Compound	System	Method	Remark	Formation energy w.r.t. CH4(g) + H2O(g) + H2(g) [eV]
CH3O adsorbed on Ir(211) precovered with 1.6 acac per nm²	1.82 nm² cell, acac: acetylacetonate	rev-vdW-DF2	this method missed its lab check on clean surfaces; the layer has a lower arrangement that the search missed; the search may have missed a lower arrangement of the layer	0.34